Calculated properties

Within r²SCAN+rVV10, MoO2Cl2 adsorbed on a full inhibitor layer of trimethoxy(phenyl)silane (bound by SiPh(OMe)3 + H* → SiC8H11O2* + CH4O; 2.1 per nm²), less one molecule per cell, on amorphous SiO2 with 4.1 OH per nm² (1.45 nm² cell) (remark: one patch of a glass that a learned potential made; the reference layer relaxed to a lower form; the slab has a lower form) is found to have a shortest distance from the molecule's Mo to the surface's O of 2.37 Å, a height of the precursor's Mo above the undisturbed layer's top heavy atom of -2.9 Å and a net Bader charge of the adsorbed molecule of -0.05 e. Within rev-vdW-DF2//r²SCAN+rVV10, the reaction O-H* + HfCl4 → O-HfCl3* + HCl at a full inhibitor layer of bis(dimethylamino)dimethylsilane (bound by SiMe2(NMe2)2 + H* → SiC4H12N* + C2H7N; 1.7 per nm²), less one molecule per cell, on OH-terminated amorphous HfO<sub>2</sub> (6.7 OH nm⁻²) (supercell area of 1.19 nm²) (remark: not checked against measurements; one patch of a glass that a learned potential made) is found to have a reaction energy (from the separated reactants to the separated products) of -1.01 eV. An In atom (bonded to 6 O at 2.09 to 2.48 Å) in amorphous InGaZnO4 of low density (4.75 g/cm³) (defect-free, quenched sample 2) was studied in r2SCAN (remark: such values missed their lab check, which had only other elements; a learned potential made the glass), where its quadrupole coupling C_Q of ¹¹⁵In equals -214 MHz and its field-gradient asymmetry η equals 0.82. the decomposition of surface-bound CH<sub>3</sub>C(O)CHC(CH<sub>2</sub>)O to surface-bound CH<sub>2</sub>C(O)CHC(CH<sub>2</sub>)O and hydrogen adatom on Mo(111) was studied in rev-vdW-DF2 (remark: not checked against measurements), where its reaction energy (each species adsorbed separately) equals -0.37 eV. Within HSE06 ΔSCF on r²SCAN geometries, an O atom (neighbours Zn at 1.93 Å (which has 4 O), In at 2.09 Å (6 O), In at 2.13 Å (5 O); 2.47 Å from the defect) at interstitial H (charge -1; as H on metal; nearest metals In at 1.8 Å, In at 2.3 Å, Zn at 2.4 Å, Zn at 3.0 Å and Zn at 3.1 Å) in non-crystalline In–Ga–Zn oxide with [In]:[Ga]:[Zn] = 2:1:1 (remark: not checked against measurements; a learned potential made the glass; usually not the lowest form at this charge; without the cell's charged background, about 0.2 eV higher per unit of positive charge) is found to have a core-level O 1s binding-energy shift (relative to its element's mean in the defect-free film) of -0.73 eV. Within transition-state theory on r²SCAN+rVV10, the reaction Ru(tmm)(CO)3 → Ru(tmm)(CO)2* + CO (Ru(tmm)(CO)3 = tricarbonyl(trimethylenemethane)ruthenium) at a full inhibitor layer of benzoic acid (bound by PhCOOH + NH2* → C7H5O2* + NH3; 4.3 per nm²), less one molecule per cell, on a-Si<sub>3</sub>N<sub>4</sub> with an areal density of 4.3 per nm² for NH<sub>2</sub> and 4.3 per nm² for NH (1.16 nm² periodic slab, gas held at 10 Pa) (remark: not checked against measurements; a higher saddle may lie on the way; from a constrained structure, not a true saddle; its edge-sharing tetrahedra may be unusually reactive; one patch of a glass that a learned potential made; the slab has a lower form; with estimated vibrations) is found to have a log10 of the prefactor of the reaction from the adsorbed state in s⁻¹ (250 °C) of 13.5 and a log10 of the rate constant of the reaction from the adsorbed state in s⁻¹ (250 °C) of -15.8. Within r²SCAN ΔSCF on r²SCAN+rVV10 geometries, an N atom (bonded to O and Co, and to Si of the surface) of intact adsorbed Co(CO)3(NO) on bare Si(100) p(2×2) surface with tilted dimers (adsorption density 0.85 nm⁻²) (remark: its lab check passed, but had no case like this; less sure, as electrons probably drifted into a level that the hole pulls down) is found to have a core-level N 1s binding energy (from the vacuum level of the adsorbate-free surface, calibrated to one measured line) of 402.96 eV. Within transition-state theory on rev-vdW-DF2//r²SCAN+rVV10, the reaction CF3COOH → C2OF3* + O* + H* (in which further bonds part too) on bare W(110) (1.13 nm² cell, gas at 10 Pa) (remark: this method missed its lab check on sticking probabilities; other bonds change too) is found to have a log10 of the reverse rate constant in s⁻¹ (250 °C) of -18.2. The reaction HfCp(NMe2)3 → C11H22HfN3* + H* (by C-H scission; HfCp(NMe2)3 = (cyclopentadienyl)tris(dimethylamido)hafnium) at a full inhibitor layer of HCOOH (bound by HCOOH → CHO2* + ½ H2; 7.6 per nm²), less one molecule per cell, on clean Ru(0001) (1.57 nm² periodic slab, gas held at 10 Pa) was studied in transition-state theory on rev-vdW-DF2//r²SCAN+rVV10 (remark: not checked against measurements; an unconfirmed saddle; the inhibitors move aside, over an unknown barrier; with estimated vibrations), where its Arrhenius activation energy of the reaction from the adsorbed state (250 °C) equals 0.81 eV, its log10 of the rate constant of the reaction from the adsorbed state in s⁻¹ (250 °C) equals 0.6 and its log10 of the reaction probability per collision (250 °C) equals -11.1. An O atom (bonded to 1 In and 2 Ga; 3.10 Å from the defect) at an O vacancy holding one H (charge -1; as H on metal; the missing O was bonded to 3 In and 1 Ga; nearest metals In at 2.0 Å, Ga at 2.1 Å, In at 2.2 Å, In at 2.4 Å and Ga at 3.2 Å) in amorphous InGaO_x (In/Ga = 1/1) was studied in r2SCAN (remark: not checked against measurements; a learned potential made the glass; it may ionize in a larger cell; metals trap two of the electrons, and in HSE06 such forms are almost never as stable as charge +1; without the cell's charged background, about 0.2 eV higher per unit of positive charge; with the core hole its sign may differ), where its initial-state O 1s binding-energy shift (relative to its element's mean in the defect-free film) equals 0.23 eV and its initial-state O 1s binding-energy shift (relative to the same atom without the defect) equals -0.02 eV. An O atom (bonded to 1 In and 2 Zn; 2.82 Å from the defect) at interstitial H (charge -1; as a hydroxyl; nearest metals Zn at 2.6 Å, In at 2.6 Å, In at 2.7 Å, Ga at 3.0 Å and Ga at 3.1 Å) in non-crystalline In–Ga–Zn oxide with [In]:[Ga]:[Zn] = 1:3:2 was studied in LAK on r²SCAN geometries (remark: such values missed their lab check; a learned potential made the glass; metals trap two of the electrons, and in HSE06 such forms are almost never as stable as charge +1), where its quadrupole coupling C_Q of ¹⁷O equals 5.26 MHz. Within scalar-relativistic r²SCAN, an isolated pair of neutral F and Ta atoms (lowest electronic state found, classical scattering by the repulsive part of the potential, Ta striking F at rest, by laboratory energy) (remark: not checked against measurements) is found to have a nuclear stopping cross section (at 1052 eV) of 523 eV Å², a nuclear stopping cross section (at 3157 eV) of 980 eV Å², a nuclear stopping cross section (at 10524 eV) of 1740 eV Å² and a nuclear stopping cross section (at 31573 eV) of 2580 eV Å². Within rev-vdW-DF2, single Ta atom on freestanding 1H-TaS<sub>2</sub> monolayer with one S vacancy in the top S layer (adsorbed state reached from the upper face, periodic substrate layer of 47 atoms) is found to have a work function (on the atom's side) of 5.47 eV. Within r²SCAN-D4//ωB97X-D3(BJ), the gas-phase electron-impact dissociative ionization e + HfO(OH)<sub>2</sub> → Hf(OH)<sub>2</sub>⁺ + O + 2e (remark: not checked against measurements) is found to have a thermochemical threshold energy at 0 K of 13.53 eV. Within r²SCAN+rVV10, initially pristine α-Al<sub>2</sub>O<sub>3</sub>(0001) with HCl adsorbed at 0.7 nm⁻² (cell area 1.37 nm²) (remark: from a provisional projection) is found to have a mean H-O ICOHP (added H bonded to 1 O) of -9.04 eV and a mean H-O bond order ICOBI (added H bonded to 1 O) of 0.77.